Q: What does r2SCAN-D4/SMD//B3LYP-D4 with no outer waters give for the binding of C₂H₄O₂ to [TeO(OH)₂(H₂O)] in water to give [Te(C₂H₃O₂)(OH)₃(H₂O)] (ligand, in any protonation state: acetate) (remark: not checked against measurements, and ωB97M-V/SMD's mean absolute error on binding constants is 9.3 log units)?
A: The base-10 logarithm of the equilibrium constant at 25 °C is 2.2.

Task: estimate the r2SCAN-D4/SMD//B3LYP-D4 with 12 explicit outer waters result for the ligand exchange [WO(OH)₃(H₂O)₂] + C₂H₂O₄ → [WO(C₂O₄)(OH)(H₂O)₂] + 2 H₂O in water (ligand, in any protonation state: oxalate) (remark: not checked against measurements, and ωB97M-V/SMD's mean absolute error on binding constants is 2.5 log units).
Answer: base-10 logarithm of the equilibrium constant at 25 °C 5.2

Task: estimate the PBE0-D3(BJ)/SMD//B3LYP-D4 with no outer waters result for the aqueous equilibrium [CrO2(OH)2] + C2H2O4 ⇌ [CrO2(C2O4)(H2O)] + H2O (ligand, in any protonation state: oxalate) (remark: not checked against measurements, and ωB97M-V/SMD's mean absolute error on binding constants is 9.3 log units).
Answer: base-10 logarithm of the equilibrium constant at 25 °C -5.2

Task: estimate the ωB97M-V/C-PCM//B3LYP-D4 with no outer waters result for the ligand exchange [Hf(OH)₄(H₂O)₂] + C₆H₉NO₆ → [Hf(C₆H₆NO₆)(OH)(H₂O)₃] + 2 H₂O in water (ligand, in any protonation state: nitrilotriacetate) (remark: not checked against measurements, and ωB97M-V/SMD's mean absolute error on binding constants is 9.3 log units).
Answer: base-10 logarithm of the equilibrium constant at 25 °C 23.8